First-principles data

r²SCAN predicts that YHf2N (P6_3/mmc) has a maximum phonon frequency ω_max at the Gamma point (no NAC) of 475 1/cm, a lowest optic-mode frequency ω_opt,min of 26 1/cm and a vibrational frequency of yttrium moving in phase with its own copies of 89 1/cm.

r²SCAN predicts that NaPd3Tl4Pb (P6/mmm) has a maximum phonon frequency ω_max at the Gamma point (no NAC) of 194 1/cm, a lowest optic-mode frequency ω_opt,min of 13 1/cm and a vibrational frequency of sodium moving in phase with its own copies of 81 1/cm.